optB88-vdW//r2SCAN+rVV10 predicts that the reaction Mo(CO)6 → Mo(CO)5* + CO* at a full inhibitor layer of 1,3-dimethylimidazol-2-ylidene (bound by IMe → C5H7N2* + ½ H2; 3.4 per nm²) on pristine (100) surface of TiN (1.78 nm² periodic slab model) (remark: not checked against measurements; an unconfirmed saddle; its electronic state is in doubt) has an energy of the transition state with respect to the separated reactants of -0.40 eV and a shift of the transition-state energy by the inhibitor, inhibited less uninhibited surface, each at its best site of 0.42 eV.
HSE06-D3(BJ)//r2SCAN+rVV10 gives the reaction Mo(cht)(CO)2* + H2 → Mo(cht)(CO)2(H2) (which leaves the surface) on a-HfO2 (6.7 OH nm⁻²) bearing Mo(cht)(CO)2* from Mo(cht)(CO)3 → Mo(cht)(CO)2* + CO (1.19 nm² periodic slab model) (remark: not checked against measurements; a higher saddle may lie on the way; one patch of a glass that a learned potential made; the precursor's own reaction is doubtful; the reference surface relaxed to a lower form; the surface rearranged as it relaxed) a ΔE‡ (from the adsorbed state) of 0.75 eV and an energy of the transition state with respect to the separated reactants of 0.62 eV.